First-principles data

| Compound | Case | Theory | Remark | Result |
|---|---|---|---|---|
| SiH2Cl adsorbed on Ni/Si-terminated NiSi(111) precovered with 1.9 (EtCp) per nm² | 1.54 nm² cell | optB88-vdW//rev-vdW-DF2 | the same calculation in rev-vdW-DF2 missed its lab check on clean surfaces | formation energy taking SiH<sub>4</sub>(g), HCl(g) and H<sub>2</sub>(g) as reference states -1.92 eV |
| CHCHCHCHCH adsorbed on Ir(100) | - | optB88-vdW//rev-vdW-DF2 | the same calculation in rev-vdW-DF2 missed its lab check; some starts fell apart, so it may be short-lived | formation energy relative to CH<sub>4</sub>(g) and H<sub>2</sub>(g) 3.37 eV |
| SiHCl<sub>2</sub> adsorbed on the Si-terminated TaSi<sub>2</sub>(10-12) surface pre-covered by 6.5 I nm⁻² | lateral cell area: 1.53 nm² | r²SCAN+rVV10//rev-vdW-DF2 | the same calculation in rev-vdW-DF2 missed its lab check on clean surfaces; the surface itself rearranges; the layer rearranges into a higher form than its reference, and a lower one may exist; an adsorbed state may be short-lived; the search may have missed a lower arrangement of the layer | formation energy taking HCl(g), SiH<sub>4</sub>(g) and H<sub>2</sub>(g) as reference states -1.31 eV; shift in adsorption energy vs. the clean surface (positive if weaker) 1.26 eV |
| one H₂O added to a-Ga-Zn-O (Ga:Zn = 2:1), either as a molecule or as 2 OH | at a site beside a void where it rests at charge 0 as a whole molecule, with O bonded to Zn at 2.05 Å, Fermi level at the conduction band minimum, against water vapour | DD-PBE0 | a learned potential made the glass; not checked against measurements, and a related check on crystals missed; without dispersion; one site in one model | E<sub>form</sub>, charge state 0 -0.69 eV |
| extra H atom at an interstitial site near the amorphous La<sub>2</sub>O<sub>3</sub>/amorphous SiO<sub>2</sub> interface | site 1.6 Å deep on the a-La<sub>2</sub>O<sub>3</sub> side of interface 2, coordination 1 La + 1 O for q = +1, 4 La for q = -1, E<sub>F</sub> at the a-La<sub>2</sub>O<sub>3</sub> VBM, chemical potential from molecular H<sub>2</sub> | DFT (r2SCAN) | one site in one model; the H stays a proton, with its electrons on the stack's own atoms; not checked against measurements | E<sub>form</sub>(q = 0) 1.17 eV |
| a Si vacancy near the interface of Al2O3 on Si(001) | 4.6 Å into the Si from interface 1, the upper (001) face of Si against Al2O3, at a site bonded to 4 Si, Fermi level at the VBM of Si, against Si | hybrid DFT (HSE06) | one site in one model; the defect moves or rebonds away from this site; a nearby site is lower; a lower state of another sort isn't counted; not checked against measurements | E<sub>form</sub>(q = -2) 4.88 eV |
| Ru(CO) adsorbed on RuAl(110) exposing both Al and Ru atoms | - | optB88-vdW//rev-vdW-DF2 | the same calculation in rev-vdW-DF2 missed its lab check; some starts fell apart, so it may be short-lived | E<sub>form</sub> using solid Ru and CH<sub>4</sub>, H<sub>2</sub>O and H<sub>2</sub> gases as references 2.42 eV |
| carbon on the silicon site near the interface of SiO<sub>2</sub> with the polar faces of 4H-SiC (model 3) | 5.1 Å into the amorphous SiO2 from interface 1, the Si face, (0001), of 4H-SiC against SiO2, at a site bonded to 4 O, Fermi level at the VBM of 4H-SiC, against graphite and Si | DFT (r2SCAN) | one site in one model; includes a wider rearrangement of the stack; its depth differs with its charge; not checked against measurements | E<sub>form</sub>(q = -2) 13.82 eV |
| fluorine substituting for oxygen in amorphous indium gallium oxide with In:Ga = 1:1 | mean of 3 sites, defect anion surrounded by 2 In and 1 Ga, Fermi energy at the conduction band edge, with respect to 1/2 F<sub>2</sub> and 1/2 O<sub>2</sub> | hybrid DFT (HSE06) | a learned potential made the glass; not checked against measurements; some sites trap no further electrons | E<sub>form</sub>, charge state +1 -0.77 eV |
| one N atom replacing one O atom in amorphous In-Ga-Zn oxide (In:Ga:Zn atomic ratio 2:3:1) | where the host O had bonds of 1.98 Å to Ga and 2.14, 2.20 and 2.28 Å to In, Fermi level at the bottom of the conduction band, with respect to 1/2 N<sub>2</sub> and 1/2 O<sub>2</sub> | HSE06 (relaxed in HSE06) | a learned potential made the glass; not checked against measurements, and a related check on crystals missed; one site in one model | E<sub>form</sub>, charge state +1 4.65 eV |
| CH<sub>3</sub>C(O)<sub>2</sub>CHCO(ads) on Rh(100) | - | r²SCAN+rVV10//rev-vdW-DF2 | the same calculation in rev-vdW-DF2 missed its lab check | formation energy taking CH<sub>4</sub>(g), H<sub>2</sub>O(g) and H<sub>2</sub>(g) as reference states 4.32 eV |
| interstitial fluorine in amorphous indium gallium zinc oxide (In:Ga:Zn = 3:1:1) | site where it relaxes to a fluoride ion in the -1 charge state, F coordinated to two In (2.20, 2.25 Å) and one Zn (2.26 Å), Fermi level at the CBM, referenced to ½F<sub>2</sub> | DD-PBE0 | a learned potential made the glass; not checked against measurements; one site in one model | E<sub>form</sub>, charge state -1 -2.98 eV |
| CC(O)O adsorbed on Pt(111) | - | RPBE//rev-vdW-DF2 | the same calculation in rev-vdW-DF2 missed its lab check | formation energy taking CH<sub>4</sub>(g), H<sub>2</sub>O(g) and H<sub>2</sub>(g) as reference states 4.93 eV |
| O interstitial near the Al<sub>2</sub>O<sub>3</sub>/GaN(0001) interface | 0.0 Å into the GaN from interface 2, the N face, (000-1), of GaN against Al2O3, bonded to 3 Ga at charge +2, bonded to 3 Al at charge -2, Fermi level at the VBM of GaN, against O2 molecules | hybrid DFT (HSE06) | one site in one model; its depth differs with its charge; not checked against measurements | E<sub>form</sub>(q = -2) 4.08 eV |
| interstitial In near the interface of amorphous Al2O3 on amorphous InGaZn4O7 | 4.6 Å into the amorphous Al2O3 from interface 1, bonded to 5 O at charge +3, bonded to 1 Al + 3 O at charge +1, Fermi level at the VBM of amorphous InGaZn4O7, against tetragonal In | HISS | one site in one model; not converged with the cell's size; a hybrid's energy for a metal is a doubtful reference; not checked against measurements | E<sub>form</sub>(q = +2) -3.96 eV |
| Al-site Si near the a-Al<sub>2</sub>O<sub>3</sub>/a-InGa<sub>3</sub>Zn<sub>2</sub>O<sub>8</sub> interface | 0.3 Å into the amorphous InGa3Zn2O8 from interface 1, at a site bonded to 5 O, Fermi level at the VBM of amorphous InGa3Zn2O8, against Si and fcc Al | HISS | one site in one model; a hybrid's energy for a metal is a doubtful reference; not checked against measurements | E<sub>form</sub>(q = +1) -3.03 eV |
| Al(N(CH3)2)(EtCp) adsorbed on Al-terminated NiAl(100) | - | r²SCAN+rVV10//rev-vdW-DF2 | the same calculation in rev-vdW-DF2 missed its lab check; an adsorbate's ring lies on the surface, and has nearly left its metal | E<sub>form</sub> using solid Al and CH<sub>4</sub>, NH<sub>3</sub> and H<sub>2</sub> gases as references 6.49 eV |
| H-occupied O vacancy in amorphous Sn-Zn oxide with Sn:Zn = 1:2 | site-averaged, E<sub>F</sub> at the CBM, relative to ½O<sub>2</sub> and ½H<sub>2</sub> | HSE06 (relaxed in HSE06) | a learned potential made the glass; not checked against measurements | E<sub>form</sub>, charge state +1 3.21 eV |
| extra O atom at an interstitial site near the amorphous Al<sub>2</sub>O<sub>3</sub>/amorphous In<sub>3</sub>GaZn<sub>2</sub>O<sub>8</sub> interface | 3.6 Å into the amorphous Al2O3 from interface 1, bonded to 1 Al + 1 In + 1 O at charge +1, bonded to 3 Al at charge -2, Fermi level at the VBM of amorphous In3GaZn2O8, against O2 molecules | DFT (r2SCAN) | one site in one model; not checked against measurements | E<sub>form</sub>(q = 0) 1.21 eV; E<sub>form</sub>(q = -2) 2.87 eV |
| oxygen vacancy (V_O) in the vicinity of the HfO<sub>2</sub>/GaAs(110) interface | 5.4 Å into the amorphous HfO2 from interface 1, the upper (110) face of GaAs against HfO2, at a site bonded to 3 Hf, Fermi level at the VBM of GaAs, against O2 molecules | DFT (r2SCAN) | one site in one model; not converged with the cell's size; a lower structure may be missing; not checked against measurements | E<sub>form</sub>(q = +2) 5.08 eV |
| cyclo[CH<sub>2</sub>CH<sub>2</sub>CH<sub>2</sub>CH<sub>2</sub>CH<sub>2</sub>CH<sub>2</sub>CH<sub>2</sub>CH]* on Al/Cu-terminated η2 CuAl (001) (cell axes b < c < a) | - | optB88-vdW//rev-vdW-DF2 | the same calculation in rev-vdW-DF2 missed its lab check | formation energy relative to CH<sub>4</sub>(g) and H<sub>2</sub>(g) 4.95 eV |
| interstitial O near the interface of amorphous Al2O3 on bixbyite In2O3(001) | 0.0 Å into the amorphous Al2O3 from interface 2, bonded to 2 Al + 1 O at charge +2, bonded to 4 In at charge -2, Fermi level at the VBM of bixbyite In2O3, against O2 molecules | hybrid DFT (HSE06) | one site in one model; the defect moves or rebonds away from this site; not checked against measurements | E<sub>form</sub>(q = -2) 6.58 eV |
| atomic H adsorbed on Si-terminated tetragonal WSi2(112) precovered with 12.9 O per nm² | 1.24 nm² cell | RPBE//rev-vdW-DF2 | the same calculation in rev-vdW-DF2 missed its lab check on clean surfaces; the surface itself rearranges; may include a further rebuilding of the surface | ΔE<sub>form</sub>, H<sub>2</sub>(g) reference -0.31 eV; shift in adsorption energy vs. the clean surface (positive if weaker) 0.21 eV |
| SiBr<sub>2</sub>CH<sub>3</sub> adsorbed on the Si-terminated (10-11) surface of hexagonal MoSi<sub>2</sub> | - | optB88-vdW//rev-vdW-DF2 | the same calculation in rev-vdW-DF2 missed its lab check; some starts fell apart, so it may be short-lived | E<sub>form</sub> using CH<sub>4</sub>, SiH<sub>4</sub>, HBr and H<sub>2</sub> gases as references -2.32 eV |
| P substituting for In near the pseudomorphic In<sub>0.5</sub>Ga<sub>0.5</sub>As/InP(001) interface | 6.8 Å into the InP from interface 1, at a site bonded to 4 P, Fermi level at the VBM of In0.5Ga0.5As, against black P and tetragonal In | hybrid DFT (HSE06) | one site in one model; a hybrid's energy for a metal is a doubtful reference; not checked against measurements | E<sub>form</sub>(q = +2) 1.75 eV; E<sub>form</sub>(q = +1) 2.22 eV; E<sub>form</sub>(q = 0) 2.80 eV; E<sub>form</sub>(q = -1) 4.07 eV |
| vacant O site near the interface of SiO<sub>2</sub> on both polar faces of Al<sub>0.25</sub>Ga<sub>0.75</sub>N | interface 2, Al<sub>0.25</sub>Ga<sub>0.75</sub>N (000-1) (N face)/amorphous SiO<sub>2</sub>, d = 5.8 Å into the SiO<sub>2</sub>, site bonded to 2 Si atoms, Fermi level at the VBM of Al<sub>0.25</sub>Ga<sub>0.75</sub>N, against O<sub>2</sub> molecules | DFT (r2SCAN) | one site in one model; not checked against measurements | E<sub>form</sub>(q = 0) 5.43 eV |
| atomic carbon adsorbed on molybdenum (110) with chlorine preadsorbed at 8.9 atoms/nm² | lateral cell area: 1.12 nm² | r²SCAN+rVV10//rev-vdW-DF2 | the same calculation in rev-vdW-DF2 missed its lab check on clean surfaces; the surface itself rearranges; the layer rearranges into a higher form than its reference, and a lower one may exist | formation energy relative to CH<sub>4</sub>(g) and H<sub>2</sub>(g) 1.30 eV; shift in adsorption energy vs. the clean surface (positive if weaker) 0.36 eV |
| CH2NCH adsorbed on Al-terminated Ni2Al3(10-11) | - | optB88-vdW//rev-vdW-DF2 | the same calculation in rev-vdW-DF2 missed its lab check | formation energy taking CH<sub>4</sub>(g), NH<sub>3</sub>(g) and H<sub>2</sub>(g) as reference states 1.64 eV |
| O vacancy in amorphous In2O3 (in cells of 150 atoms) | averaged over sites, E<sub>F</sub> = CBM, ½O<sub>2</sub> reference | DFT (r2SCAN) | a learned potential made the glass; not checked against measurements; some of its traps are shallow in r2SCAN, and may ionise in a larger cell | E<sub>form</sub>, charge state 0 3.41 eV |
| O-vacancy defect close to the Al<sub>2</sub>O<sub>3</sub>-on-InAs(001) interface (InAs termination: In) | 1.8 Å into the amorphous Al2O3 from interface 2, the lower cation-terminated (001) face of InAs against Al2O3, at a site bonded to 3 Al, Fermi level at the VBM of InAs, against O2 molecules | DFT (r2SCAN) | one site in one model; the defect moves or rebonds away from this site; not converged with the cell's size; a lower structure may be missing; not checked against measurements | E<sub>form</sub>(q = +2) 1.54 eV |
| SiCl adsorbed on the Si-terminated Mo<sub>3</sub>Si(110) surface pre-covered by 4.4 Cl nm⁻² | lateral cell area: 1.35 nm² | optB88-vdW//rev-vdW-DF2 | the same calculation in rev-vdW-DF2 missed its lab check on clean surfaces | formation energy taking SiH<sub>4</sub>(g), HCl(g) and H<sub>2</sub>(g) as reference states -1.61 eV; shift in adsorption energy vs. the clean surface (positive if weaker) -0.19 eV |
| extra O atom at an interstitial site near the amorphous SiO<sub>2</sub>/amorphous InGaZnO<sub>4</sub> interface | 1.2 Å into the amorphous InGaZnO4 from interface 1, bonded to 1 In + 1 O at charge +2, bonded to 2 Ga + 1 In at charge -2, Fermi level at the VBM of amorphous InGaZnO4, against O2 molecules | DFT (r2SCAN) | one site in one model; not converged with the cell's size; not checked against measurements | E<sub>form</sub>(q = -2) 3.15 eV |